Calculated properties

Crystal & Space group & Theory & E_f [eV per atom] & measured \\
\hline
Mg2P2Se6 & R-3 & r2SCAN meta-GGA & -0.73 & - \\
6R-TaS2 & R3m & optB86b-vdW & -1.13 & TaS2 (hexagonal): formation enthalpy -354 kJ/mol (298 K) \\
LiNpO4 & R-3m & r2SCAN meta-GGA & -2.46 & - \\
MgCdSn2P4 & I-4 & HSE06 hybrid DFT & -0.28 & - \\